Calculations on the gas-phase dissociative ionization e⁻ + AsOI → AsO + I⁺ + 2 e⁻ with PBE0-D3(BJ)//ωB97X-D3(BJ) (remark: not checked against measurements) yield a thermochemical threshold at 0 K of 12.65 eV.